Q: What does rev-vdW-DF2//r²SCAN+rVV10 give for a neutral Bi atom on Si's site in Si(001)-2×1, clean, simulated with four surface dimers per cell (slab model with a 1.18 nm² lateral cell) (remark: r2SCAN+rVV10 missed its lab check; includes a rearrangement of the surface)?
A: The E_seg, 9th → 3rd layer, under a dimer row (negative if favorable) is -0.36 eV and the ΔE(9→4) under a dimer row, negative when favorable is -0.40 eV.

Q: What does r²SCAN+rVV10 give for a neutral Se atom on Ge's site in chlorine-terminated Ge(001)-2×1 surface (slab model with a 1.28 nm² lateral cell) (remark: this method missed its lab check; includes a rearrangement of the surface)?
A: The E_seg, 9th → 3rd layer, under a dimer row (negative if favorable) is -0.76 eV.

Task: estimate the HSE06-D3(BJ)//r²SCAN+rVV10 result for a neutral Te atom on Ge's site in hydrogen-terminated Ge(001)-2×1 surface (slab model with a 1.28 nm² lateral cell) (remark: r2SCAN+rVV10 missed its lab check; includes a rearrangement of the surface; its electronic state is in doubt).
Answer: E_seg, 9th → 3rd layer, under a dimer row (negative if favorable) -1.08 eV